Computed values

first intermediate in the aqueous cleavage of the Si-N bond of Si(NHSiH3)(NH2)2-NH2 (a cluster model of silicon nitride) by HF with H3PO4, 3 further explicit waters, etchant at 1 mol/L, its parts already together, associative path; at this point: adduct
functional: B3LYP-D4/C-PCM
length of the Si–N bond to the leaving group: 1.981 Å
Si–O distance to the incoming group: 1.686 Å
entering group–reaction centre–leaving group bond angle: 89 degrees

TS4 for the aqueous cleavage of the Si-N bond in the SiF3-N(CH3)SiH3 cluster model of SiCN by HF, 3 further explicit waters, etchant at 1 mol/L, associative path; at this point: Si-N breaks and H transfer
functional: B3LYP-D4/C-PCM
length of the Si–N bond to the leaving group: 3.159 Å
imaginary frequency magnitude: 58 cm⁻¹

the third transition state in the aqueous cleavage of the Si-N bond of SiF3-NHSiH3 (a cluster model of silicon nitride) by HF, 2 further explicit waters, etchant at 1 mol/L, associative path; at this point: Si-O forms
functional: B3LYP-D4/C-PCM
length of the Si–N bond to the leaving group: 1.929 Å
imaginary frequency magnitude: 66 cm⁻¹
interatomic distance r(Si-O) for the developing bond: 3.060 Å
forming bond–leaving group bond angle: 90 degrees

second intermediate in the aqueous cleavage of the Si-N bond of Si(NH2)2F-NHSiH3 (a cluster model of silicon nitride) by HF2⁻ with NH4⁺, 3 further explicit waters, etchant at 1 mol/L, its parts already together, associative path; at this point: adduct
functional: B3LYP-D4/C-PCM
length of the Si–N bond to the leaving group: 1.703 Å